Calculated properties

[RPBE] interstitial C at the asymmetric 35.4° grain boundary (1 -4 1)/(-11 -4 5) (Σ27) in fcc Ir, site ranked 1 of 148 from the most stable by a learned potential, 1.06 solute atoms per nm² (remark: not checked against measurements): binding energy relative to the solute's most stable bulk Ir site, negative when bound = -2.21 eV